PBEsol run on ZrO2:Ge,Ti (3.12 and 3.12 cat%, respectively) in the monoclinic P21/c phase, fully relaxed Zr30GeTiO64 supercell, one special quasi-random structure (remark: not checked against measurements) finished: ε∞ (mean) = 5.35
LDA run on tetragonal P42/nmc ZrO2 with Al and V substituting 9.38% and 9.38% of the cations, respectively, fully relaxed Zr26Al3V3O64 supercell, one special quasi-random structure (remark: not checked against measurements; the tetragonal cell is distorted, and is tetragonal only on average; the cell is held, and may deform if free) finished: ε∞ (mean) = 5.64
PBEsol run on ZrO2 (polar orthorhombic Pca2₁) doped with Ga on 12.5% of the cation sublattice and charge-balanced by vacancies on 3.12% of O sites, film orientation (001), 0% biaxial strain, Zr28Ga4O62 simulation cell, one quasi-random structure (remark: not checked against measurements; the polar phase is strongly distorted) finished: ε∞ (mean) = 5.31
PBEsol run on P21/c Hf0.5Zr0.5O2 with 18.8% of the cations replaced by Y, charge-balanced by O vacancies at 4.69% site concentration, fully relaxed Hf13Zr13Y6O61 supercell, one special quasi-random structure (remark: not checked against measurements) finished: ε∞ (mean) = 4.86
LDA run on monoclinic (P21/c) Hf0.5Zr0.5O2 with Gd on 12.5% of the cation sites, Ce on 6.25% of the cation sites and compensating vacancies on 3.12% of the O sites, stress-free, one quasi-random Hf13Zr13Gd4Ce2O62 cell (remark: not checked against measurements) finished: ε∞ (mean) = 5.15
LDA run on tetragonal (P42/nmc) HfO2 with Ti on 12.5% of the cation sites, clamped to the polar phase's (001) plane at +2% biaxial strain, in its own lowest orientation, one quasi-random Hf28Ti4O64 cell (remark: not checked against measurements; the tetragonal cell is distorted, and is tetragonal only on average) finished: ε∞ (mean) = 5.30
r2SCAN run on Hf0.5Zr0.5O2 (polar orthorhombic Pca2₁) doped with Gd on 6.25% of the cation sublattice and charge-balanced by vacancies on 1.56% of O sites, fully relaxed Hf15Zr15Gd2O63 supercell, one special quasi-random structure (remark: not checked against measurements) finished: ε∞ (mean) = 4.81
PBEsol run on tetragonal P42/nmc ZrO2 co-doped with Sc on 3.12% of cation sites and F on 1.56% of anion sites, fully relaxed Zr31ScO63F supercell, one special quasi-random structure (remark: not checked against measurements) finished: ε∞ (mean) = 5.53